Simulation summary

Q: What does PET-MAD-S 1.6 (machine-learned potential) give for Cd8Zn2S2Te5Se3 in No. 5?
A: The GH is 16.40 GPa, the E_VRH is 43.95 GPa, the Γ-point frequency of the computational cell's topmost phonon branch is 258.4 cm^-1, the ΔH_mix relative to Cd4ZnSTe4 (Imm2) and Cd4ZnSSe4 (Imm2) is 5.398 meV/atom, the ν_VRH is 0.340 and the polycrystalline longitudinal sound velocity is 3.513 km/s.

Q: What does MACE-MPA-0 (machine-learned potential) give for Cu5NiAl6 in No. 10 (remark: doubtful: it relaxed to a cell whose proportions differ from the given one's by over 8%)?
A: The GH is 42.39 GPa, the E_VRH is 114.4 GPa, the Γ-point frequency of the computational cell's topmost phonon branch is 327.2 cm^-1, the ν_VRH is 0.350, the polycrystalline longitudinal sound velocity is 5.673 km/s and the aggregate shear-wave velocity VS is 2.728 km/s.

Task: estimate the PET-OMat-S (machine-learned potential) result for Re3Fe3AlGa in No. 69.
Answer: GH 68.16 GPa, E_VRH 183.0 GPa, Γ-point frequency of the computational cell's topmost phonon branch 384.1 cm^-1, ν_VRH 0.342, polycrystalline longitudinal sound velocity 4.743 km/s and aggregate shear-wave velocity VS 2.322 km/s

Task: estimate the PET-OMat-S (machine-learned potential) result for Au4InSb3 in No. 8.
Answer: GH 18.15 GPa, E_VRH 50.34 GPa, Γ-point frequency of the computational cell's topmost phonon branch 129.7 cm^-1, ν_VRH 0.387, polycrystalline longitudinal sound velocity 2.922 km/s and aggregate shear-wave velocity VS 1.257 km/s

Q: What does r2SCAN meta-GGA give for SnGe2C3Si2 in No. 1?
A: The GH is 111.2 GPa, the E_VRH is 265.3 GPa, the ν_VRH is 0.192, the Vickers hardness HV from an empirical formula is 16.80 GPa, the polycrystalline longitudinal sound velocity is 7.520 km/s and the aggregate shear-wave velocity VS is 4.641 km/s.

Task: estimate the PET-OMat-S (machine-learned potential) result for Ir3Fe3Ni in Cmcm (remark: not the ground state).
Answer: GH 93.54 GPa, E_VRH 230.9 GPa, Γ-point frequency of the computational cell's topmost phonon branch 256.0 cm^-1, ΔH_mix relative to Ir3Ni4 (I4/mmm) and Ir3Fe4 (I4/mmm) -3.366 meV/atom, ν_VRH 0.235 and polycrystalline longitudinal sound velocity 4.260 km/s

Task: estimate the PET-OMat-S (machine-learned potential) result for Sn3Ge5Si4 in Pm.
Answer: GH 35.98 GPa, E_VRH 88.97 GPa, ν_VRH 0.236 and Vickers hardness HV from an empirical formula 5.433 GPa

Q: What does PET-OMAD-S (machine-learned potential) give for Sn2GeC in No. 12?
A: The GH is 31.45 GPa, the E_VRH is 82.79 GPa, the Γ-point frequency of the computational cell's topmost phonon branch is 599.4 cm^-1, the ν_VRH is 0.316, the Vickers hardness HV from an empirical formula is 4.749 GPa and the polycrystalline longitudinal sound velocity is 4.344 km/s.

Q: What does r2SCAN meta-GGA give for SbAsN2O2 in No. 1?
A: The GH is 16.99 GPa, the E_VRH is 43.34 GPa, the ΔH_mix relative to SbNO (Cc) and AsNO (Cc) is -9.860 meV/atom, the ν_VRH is 0.276, the polycrystalline longitudinal sound velocity is 3.658 km/s and the aggregate shear-wave velocity VS is 2.036 km/s.

Q: What does DFT (PBEsol) give for CsTlO2 in No. 12?
A: The GH is 25.91 GPa, the E_VRH is 70.08 GPa, the c11 is 120.9 GPa, the c12 is 79.45 GPa, the c13 is 44.34 GPa and the c33 is 135.5 GPa.

Task: estimate the PET-OMAD-S (machine-learned potential) result for Sc2PBi in No. 166.
Answer: GH 27.25 GPa, E_VRH 73.18 GPa, c11 107.7 GPa, c12 49.20 GPa, c13 72.32 GPa and c33 99.12 GPa

Task: estimate the PET-OMat-S+D3(BJ) (machine-learned potential) result for AlInGa6Te6Se2 in No. 8.
Answer: GH 16.57 GPa, E_VRH 41.44 GPa, Γ-point frequency of the computational cell's topmost phonon branch 361.1 cm^-1, ΔH_mix relative to InGa3Te3Se (P3m1) and AlGa3Te3Se (P3m1) -5.445 meV/atom and ν_VRH 0.251